DFT results

| Formula | Space group | Functional | Static relative permittivity | lab value |
|---|---|---|---|---|
| monoclinic CdV2O6 | No. 12 | DFT-HSE06 | 11.2 | - |
| orthorhombic ZnAlON | No. 26 | r2SCANh | 8.7 | - |
| orthorhombic Ca3CdO4 | No. 65 | r2SCAN0 | 13.5 | - |
| rhombohedral GdCuO3 | No. 167 | r2SCAN+U, with HSE06's ε∞ | 37.9 | - |
| K2CdSnO4 | C2 | DFT-r2SCAN | 9.5 | - |
| tetragonal ZrSn2O6 | No. 136 | DFT-r2SCAN | 15.8 | - |
| Rb2W2O7 | P21/c | r2SCANh | 13.5 | - |
| zircon-type ScAsO4 | No. 141 | DFT-r2SCAN | 12.7 | - |
| monoclinic Na3Sr2SbO6 | No. 12 | PBE0 | 10.1 | - |
| tetragonal AgMgGaSe3 | No. 122 | r2SCAN+rVV10 | 8.7 | - |
| tetragonal InAsS4 | No. 82 | HSEsol | 8.4 | - |
| monoclinic CaGe4O9 | No. 5 | DFT-r2SCAN | 11.6 | - |
| cubic Cd3BeTe4 | No. 215 | r2SCAN0 | 9.5 | - |
| triclinic Y4Zr3O12 | No. 2 | r2SCAN0 | 17.1 | - |
| monoclinic GaSiO3 | No. 15 | r2SCANh | 5.1 | - |
| Ga4SnS8 | R3m | HSEsol | 14.5 | - |
| tetragonal Mg2MnF6 | No. 136 | r2SCAN+U, with HSE06's ε∞ | 5.8 | - |
| wolframite InTaO4 | No. 13 | r2SCANh | 16.5 | - |
| orthorhombic CrTiO3(OH) | No. 26 | r2SCAN+U, with HSE06's ε∞ | 21.5 | - |
| perovskite LaLuO3 | - | HSEsol | 30.5 | static permittivity 22 (perovskite, single crystal) |
| tetragonal Li2MnSiS4 | No. 82 | r2SCAN, with HSE06's ε∞ | 6.7 | - |
| MgCd2S3 | Cmc21 | r2SCANh | 7.7 | - |
| stannite Cu2ZnSiTe4 | I-42m | r2SCAN+rVV10 | 12.7 | - |
| SrZrO3 | Pnma | r2SCANh | 33.7 | static permittivity 38 (ceramic, 293 K) |
| 1:2 ordered perovskite Ba3ZnTa2O9 | - | r2SCANh | 33.6 | static permittivity 30 (complex perovskite, ceramic, at 12 GHz) |
| rhombohedral Rb2Cd(CO3)2 | No. 166 | DFT-r2SCAN | 7.3 | - |
| monoclinic BaPbSi2O6 | No. 4 | DFT-r2SCAN | 9.7 | - |
| cubic Ho2Sn2O7 | No. 227 | r2SCANh | 18.3 | - |
| monoclinic Zn3Mo2O9 | No. 11 | DFT-r2SCAN | 8.8 | - |
| K2ZnSi2O6 | C2221 | DFT-r2SCAN | 7.5 | - |
| monoclinic Zn3Al2Te6 | No. 5 | HSEsol | 9.8 | - |
| trigonal CsRb2Ho(PO4)2 | No. 164 | DFT-r2SCAN | 8.7 | - |